Calculated properties

[SCAN] Co₅Pd [Amm2, orthorhombic]: density of states within about 0.4 eV of the Fermi energy = 0.807 states/eV per atom, spin polarization near EF = -68.96 %, maximum site-projected spin moment = 1.938 μB